Simulation summary

1. 4H SiC(0001)B on P63mc AlN(0001)A, fit 3: r²SCAN+rVV10 with HSE06 band edges valence band discontinuity ΔEv (positive if higher in SiC) 1.06 eV, conduction band discontinuity ΔEc (positive if higher in SiC) -1.44 eV
2. tetragonal In(101) deposited on cubic BP(111)B, coincidence cell 2: r²SCAN+rVV10 shortest interatomic distance across the interface 2.63 Å
3. rhombohedral Sb(0001) deposited on orthorhombic ZnSiN2(010): r²SCAN+rVV10 shortest interatomic distance across the interface 2.65 Å, interfacial dipole shift -0.705 eV
4. Fm-3m LaH2(111) on Fm-3m SrF2(111): r²SCAN+rVV10 with HSE06 band edges (remark: this method failed a lab check: a barrier's change between two metals on one substrate) electron barrier height 1.42 eV, hole barrier height 7.65 eV
5. P63/mmc Co(10-11) on R-3m Ba3As2O8(01-12): r²SCAN+rVV10 (remark: this method failed a lab check: work of separation) work of separation W_sep 0.846 J/m^2
6. cubic ZnTe(110) deposited on tetragonal TeO2(101): r²SCAN+rVV10 with HSE06 band edges valence band discontinuity ΔEv (positive if higher in ZnTe) 2.30 eV, conduction band discontinuity ΔEc (positive if higher in ZnTe) 0.207 eV
7. tetragonal FePt(001)/cubic CaS(100) interface: r²SCAN+rVV10 with HSE06 band edges (remark: this method failed a lab check: a barrier's change between two metals on one substrate) electron barrier height 1.31 eV, hole barrier height 2.09 eV
8. Fd-3m MgAl2O4(110) on Fd-3m ZnAl2O4(110): r²SCAN+rVV10 with HSE06 band edges valence band discontinuity ΔEv (positive if higher in MgAl2O4) -0.505 eV, conduction band discontinuity ΔEc (positive if higher in MgAl2O4) 0.726 eV
9. cubic TbAs(100) deposited on cubic CaS(100), coincidence cell 2: r²SCAN+rVV10 shortest interatomic distance across the interface 2.99 Å, interfacial dipole shift 0.447 eV
10. Fm-3m RbCl(100) on Fm-3m BaS(100), fit 2: r²SCAN+rVV10 work of separation W_sep 0.232 J/m^2, shortest interatomic distance across the interface 3.60 Å, interfacial dipole shift 0.0607 eV
11. Sc6ON2 (P-3m1, trigonal): r2SCAN meta-GGA calculated band gap Eg 0.0 eV
12. rhombohedral Bi2Se3(0001) deposited on monoclinic As2Te3(001): r²SCAN+rVV10 work of separation W_sep 0.276 J/m^2, shortest interatomic distance across the interface 3.26 Å, interfacial dipole shift 0.00290 eV
13. cubic Ta(100) deposited on orthorhombic Pd3B(110), coincidence cell 3: r²SCAN+rVV10 work of separation W_sep 4.91 J/m^2, shortest interatomic distance across the interface 2.32 Å, contact potential difference (CPD) -1.11 eV
14. P63/mmc La(0001) on Pbam Bi2Al4O9(010): r²SCAN+rVV10 (remark: this method failed a lab check: work of separation) work of separation W_sep 3.32 J/m^2
15. LaErIr2 (P4/mmm), (114) surface: GGA-PBEsol E_vac − EF 3.1 eV
16. NaLiSrSiO4 (I-4): r2SCAN meta-GGA theoretical density 3.65 g cm⁻³, signed distance to the hull of all other phases (positive above) 19 meV atom⁻¹, E_coh 5.35 eV per atom
17. Sc3CuO (Pm-3m, cubic): r2SCAN meta-GGA K0 111 GPa
18. cubic Y2C3(100) deposited on cubic CaS(100): r²SCAN+rVV10 (remark: this method failed a lab check: work of separation) work of separation W_sep 0.808 J/m^2
19. tetragonal OsAl2(001) deposited on tetragonal Cu2CdSnTe4(001): r²SCAN+rVV10 with HSE06 band edges valence band discontinuity ΔEv (positive if higher in OsAl2) -0.182 eV, conduction band discontinuity ΔEc (positive if higher in OsAl2) 0.340 eV
20. amorphous BeO on GaN: r²SCAN with hybrid band edges (remark: a learned potential made the glass) valence band discontinuity ΔEv (positive if higher in GaN) 2.05 eV
21. V2SiO4 (Cmmm, orthorhombic): r2SCAN meta-GGA theoretical density 4.41 g cm⁻³, signed distance to the hull of all other phases (positive above) 118 meV atom⁻¹, E_coh 6.13 eV per atom
22. orthorhombic Pd3S(001)/orthorhombic AlGaN2(100) [wurtzite (11-20)] interface: r²SCAN+rVV10 with HSE06 band edges (remark: this method failed a lab check: a barrier's change between two metals on one substrate) electron barrier height 2.34 eV, hole barrier height 2.04 eV
23. cubic YH2(111) deposited on hexagonal BeO(11-20): r²SCAN+rVV10 shortest interatomic distance across the interface 1.47 Å, interfacial dipole shift -0.197 eV
24. cubic Ca(111) deposited on cubic ScAl3(111): r²SCAN+rVV10 work of separation W_sep 1.77 J/m^2, shortest interatomic distance across the interface 2.98 Å, contact potential difference (CPD) -1.17 eV